Computed values

Substitutional Ba on the W site in 2H-WSe<sub>2</sub> (#194) was studied in r²SCAN+rVV10 with HSE06 band edges, where its (1-/2-) thermodynamic transition level above the valence band edge equals 1.01 eV and its (1-/2-) thermodynamic transition level below the conduction band edge equals 0.49 eV.
Within PBEsol on r²SCAN geometries, a single interstitial Ru atom in a-Zn<sub>2</sub>SiO<sub>4</sub> (mean over cells' lowest sites) (remark: not checked against measurements; a learned potential made the glass) is found to have a (4+/3+) thermodynamic transition level above the valence band edge of 0.38 eV, a (3+/2+) thermodynamic transition level above the valence band edge of 1.06 eV, a (2+/1+) thermodynamic transition level above the valence band edge of 1.13 eV and a (1+/0) thermodynamic transition level above the valence band edge of 1.87 eV.
Substitutional Sn on the W site in WO<sub>3</sub> (#14) was studied in HSE (remark: the host's gap is unsure), where its (2-/3-) thermodynamic transition level above the valence band edge equals 2.80 eV and its (2-/3-) thermodynamic transition level below the conduction band edge equals 0.31 eV.
An interstitial Ru atom in LiNbO3-type LiTaO<sub>3</sub> was studied in G₀W₀@r²SCAN + r²SCAN relaxation energies (remark: a lower state may be missing; less sure for a partly filled d or f shell; the host's gap is unsure; not converged with the cell's size; not checked against measurements), where its (3+/2+) thermodynamic transition level above the valence band edge equals 2.89 eV.
Within r²SCAN with HSE06 band edges + a polaron self-interaction correction, substitutional Be on the In site in ZnInGaO<sub>4</sub> (#160) (remark: a charge may not be stable; the host's gap may be too narrow; the carriers probably lie mostly on the host's atoms; this method missed its lab check) is found to have a (1+/0) thermodynamic transition level above the valence band edge of 0.88 eV, a donor ionization energy (1+/0) of 2.14 eV, an acceptor ionization energy (0/1-) of 0.90 eV and a (0/1-) thermodynamic transition level below the conduction band edge of 2.13 eV.
Substitutional Ni on the Si site in 4H-SiC (#186) (on the 2b site with 4 C neighbours at a mean 1.89 Å) was studied in HSE (remark: less sure for a partly filled d or f shell; the host's gap may be too narrow; this method missed its lab check), where its (1+/0) thermodynamic transition level above the valence band edge equals 0.41 eV, its donor ionization energy (1+/0) equals 2.73 eV, its acceptor ionization energy (0/1-) equals 0.85 eV, its (0/1-) thermodynamic transition level below the conduction band edge equals 2.29 eV, its (1-/2-) thermodynamic transition level above the valence band edge equals 2.28 eV and its (1-/2-) thermodynamic transition level below the conduction band edge equals 0.86 eV.
an interstitial Co in fluorinated silica glass (SiOF) containing 7% F (mean over cells' lowest sites) was studied in PBEsol on r²SCAN geometries (remark: not checked against measurements; the glass is a bond-switching model), where its (2+/1+) thermodynamic transition level above the valence band edge equals 1.32 eV, its (1+/0) thermodynamic transition level above the valence band edge equals 3.79 eV and its acceptor ionization energy (0/1-) equals 4.30 eV.
Substitutional As on the N site in w-InN was studied in HSE (remark: an unsure finite-size correction; not converged with the cell's size; this method missed its lab check), where its (1+/0) thermodynamic transition level above the valence band edge equals 0.21 eV and its donor ionization energy (1+/0) equals 0.47 eV.
Interstitial Pt in hexagonal La2O3 (P-3m1) was studied in DD-RSH-CAM (remark: a lower state may be missing; spin-orbit coupling matters here, and is left out; less sure for a partly filled d or f shell; r2SCAN misplaces the host's 4f levels; the host's gap may be too wide; this method missed its lab check), where its (4+/2+) thermodynamic transition level above the valence band edge equals 2.10 eV, its (4+/2+) thermodynamic transition level below the conduction band edge equals 4.18 eV, its (2+/0) thermodynamic transition level above the valence band edge equals 3.10 eV and its (2+/0) thermodynamic transition level below the conduction band edge equals 3.18 eV.
Within r²SCAN, the N_O defect in a-In-Ga-O (In/Ga = 1/2) (at an O site originally bonded to Ga at 1.89 Å, Ga at 2.10 Å, In at 2.21 Å, In at 2.24 Å) (remark: a learned potential made the glass; not checked against measurements, and a related check on crystals missed; one site in one model) is found to have a (1+/1-) thermodynamic transition level above the valence band edge of 1.07 eV.
An interstitial Ti atom in InAl<sub>7</sub>N<sub>8</sub> (#8) (an ordered alloy) was studied in r²SCAN with HSE06 band edges (remark: a lower state may be missing; less sure for a partly filled d or f shell; an unsure finite-size correction; the host's gap may be too narrow), where its (4+/3+) thermodynamic transition level above the valence band edge equals 1.00 eV, its (4+/3+) thermodynamic transition level below the conduction band edge equals 3.53 eV, its (3+/2+) thermodynamic transition level above the valence band edge equals 2.29 eV and its (3+/2+) thermodynamic transition level below the conduction band edge equals 2.24 eV.
An interstitial F atom in wurtzite ZnO was studied in r²SCAN with HSE06 band edges + a polaron self-interaction correction (remark: a lower state may be missing; the host's gap may be too narrow), where its acceptor ionization energy (0/1-) equals 0.91 eV and its (0/1-) thermodynamic transition level below the conduction band edge equals 1.63 eV.